Cd5S3Se2 in Immm; PBEsol; density of states within about 0.4 eV of the Fermi energy 0.252 states/eV per atom
Ba2TiMoO6 in I4/mmm, neutral B interstitial, 30-atom cell; SCAN+rVV10; density of states within about 0.4 eV of the Fermi energy 0.413 states/eV per atom
Zr$_{7}$C$_{2}$N$_{5}$ in C2/m, #12, neutral vacancy on the zirconium sublattice (site 3 of 4), 42 atoms/cell; PBEsol; density of states within about 0.4 eV of the Fermi energy 0.248 states/eV per atom
Zn$_{3}$CuAgLa in P$\bar{6}$m2, #187, neutral helium at an interstitial site, 36 atoms/cell; r²SCAN; density of states within about 0.4 eV of the Fermi energy 0.424 states/eV per atom
Co$_{2}$CuGe$_{2}$ in P2/c, #13; PBEsol (remark: doubtful: it relaxed to a cell whose proportions differ from the given one's by over 8%); density of states within about 0.4 eV of the Fermi energy 0.605 states/eV per atom; spin polarization near E$_{F}$ -4.28 %; highest spin magnetic moment among all atomic sites 0.268 μ_B
YRuAl11 in P-1, neutral Y-on-Al antisite (next to 10 Al), 26-atom cell; r²SCAN; density of states within about 0.4 eV of the Fermi energy 0.401 states/eV per atom
CuNi$_{3}$S$_{8}$ in R$\bar{3}$, #148, neutral vacancy on the sulfur sublattice (next to 1 Cu, 2 Ni and 1 S), 24 atoms/cell; r²SCAN; density of states within about 0.4 eV of the Fermi energy 0.488 states/eV per atom; spin polarization near E$_{F}$ 5.59 %; cell spin magnetic moment 6.134 μ_B; highest spin magnetic moment among all atomic sites 1.033 μ_B
L21 AlCu$_{2}$Ti; AM05; density of states within about 0.4 eV of the Fermi energy 0.466 states/eV per atom
TaWS2Te2 in P-6m2; r2SCAN+rVV10+SOC (remark: doubtful: a reported test of magnetic order or of stability may not show what is said of it); density of states within about 0.4 eV of the Fermi energy 0.547 states/eV per atom
In$_{4}$CuPt$_{2}$ in R$\bar{3}$m, #166, silver on the platinum site, 1 out of 8; HISS; density of states within about 0.4 eV of the Fermi energy 0.362 states/eV per atom
VPt3 in P63/mmc, Au substituting for Pt, 1 in 18; PBEsol (remark: doubtful: the cells may be in different spin or electronic states, so their differences needn't come from the stated change); density of states within about 0.4 eV of the Fermi energy 1.013 states/eV per atom; spin polarization near E$_{F}$ 0.79 %; cell spin magnetic moment 0.197 μ_B; highest spin magnetic moment among all atomic sites 0.670 μ_B
Ni$_{5}$PtSe$_{8}$ in I$\bar{4}$m2, #119, neutral vacancy on the nickel sublattice (4-fold site), 28 atoms/cell; PBEsol; density of states within about 0.4 eV of the Fermi energy 0.557 states/eV per atom
A15 AlMo$_{3}$; r2SCAN+D3(BJ)-ATM; density of states within about 0.4 eV of the Fermi energy 0.421 states/eV per atom
rock salt indium phosphide, nitrogen on the phosphorus site, 1 out of 16; BLYP; density of states within about 0.4 eV of the Fermi energy 0.449 states/eV per atom
CoCuAl6 in Pmmm, neutral Co vacancy, 32-atom cell; HSE06; density of states within about 0.4 eV of the Fermi energy 0.350 states/eV per atom
GaIr$_{3}$Y$_{2}$ in R$\bar{3}$m, #166, neutral gallium antisite on the iridium site, 24 atoms/cell; r2SCAN-L (remark: doubtful: the average over energy may be far from the value at the Fermi level itself, and can even change the other way); density of states within about 0.4 eV of the Fermi energy 0.553 states/eV per atom
SnInAu in P6$_{3}$mc, #186, neutral vacancy on the gold sublattice, 24 atoms/cell; PBEsol; density of states within about 0.4 eV of the Fermi energy 0.412 states/eV per atom
Ni$_{5}$FeMnCr in Immm, #71; WC (remark: doubtful); density of states within about 0.4 eV of the Fermi energy 0.895 states/eV per atom; spin polarization near E$_{F}$ -25.89 %; highest spin magnetic moment among all atomic sites 2.809 μ_B
Pd$_{6}$Sb$_{2}$P in P31m, #157, neutral antimony antisite on the palladium site (12-fold site), 27 atoms/cell; OFR2; density of states within about 0.4 eV of the Fermi energy 0.439 states/eV per atom
Ni$_{6}$ScP$_{4}$ in P$\bar{6}$m2, #187, neutral vacancy on the nickel sublattice (11-fold site), 33 atoms/cell; HSE06; density of states within about 0.4 eV of the Fermi energy 0.296 states/eV per atom
AgLaCaSi$_{3}$ in Fmmm, #69, germanium on the silicon site (site 1 of 2), 1 out of 12; HSE06; density of states within about 0.4 eV of the Fermi energy 0.310 states/eV per atom
FeAl6 in Cmcm, Sb substituting for Fe, 1 in 4; PBEsol; density of states within about 0.4 eV of the Fermi energy 0.425 states/eV per atom
RuCoNi2Al4 in P4/mmm, neutral Ni-on-Co antisite, 32-atom cell; r2SCAN+rVV10; density of states within about 0.4 eV of the Fermi energy 0.304 states/eV per atom; spin polarization near E$_{F}$ 2.38 %; cell spin magnetic moment 4.248 μ_B; highest spin magnetic moment among all atomic sites 1.181 μ_B
InZr$_{3}$ in I4/mmm, #139, neutral vacancy on the zirconium sublattice (site 1 of 2), 36 atoms/cell; PBEsol; density of states within about 0.4 eV of the Fermi energy 0.973 states/eV per atom
SnVS$_{2}$Se$_{2}$ in Cm, #8; r2SCAN+D3(BJ); density of states within about 0.4 eV of the Fermi energy 0.418 states/eV per atom; spin polarization near E$_{F}$ 64.00 %; highest spin magnetic moment among all atomic sites 1.272 μ_B
Ni$_{6}$FeGe in P4/mmm, #123, neutral vacancy on the germanium sublattice, 32 atoms/cell; r²SCAN; density of states within about 0.4 eV of the Fermi energy 0.590 states/eV per atom; spin polarization near E$_{F}$ -47.44 %; cell spin magnetic moment 26.27 μ_B; highest spin magnetic moment among all atomic sites 3.237 μ_B
Co$_{3}$ScB$_{2}$ in P6/mmm, #191; r²SCAN; density of states within about 0.4 eV of the Fermi energy 0.547 states/eV per atom
Ti3B2 in P4/mbm, neutral B vacancy, 30-atom cell; r²SCAN; density of states within about 0.4 eV of the Fermi energy 0.981 states/eV per atom
Ni$_{2}$PdFe$_{6}$Mn$_{3}$ in P4mm, #99, germanium on the nickel site (next to 8 Fe and 4 Mn), 1 out of 8; r2SCAN+rVV10; density of states within about 0.4 eV of the Fermi energy 0.601 states/eV per atom; spin polarization near E$_{F}$ -48.82 %; highest spin magnetic moment among all atomic sites 3.606 μ_B
Ti3Ta2NbRu6 in I4mm, neutral Ru vacancy (site 1 of 3), 24-atom cell; optPBE-vdW; density of states within about 0.4 eV of the Fermi energy 0.830 states/eV per atom
Ni$_{4}$RhTa in F$\bar{4}$3m, #216, neutral vacancy on the nickel sublattice, 24 atoms/cell; r²SCAN; density of states within about 0.4 eV of the Fermi energy 1.125 states/eV per atom
Al$_{3}$Fe$_{4}$V in P4/mmm, #123, neutral vacancy on the iron sublattice (8-fold site), 32 atoms/cell; r²SCAN (remark: doubtful); density of states within about 0.4 eV of the Fermi energy 0.454 states/eV per atom; spin polarization near E$_{F}$ -25.17 %; cell spin magnetic moment 5.595 μ_B; highest spin magnetic moment among all atomic sites 2.184 μ_B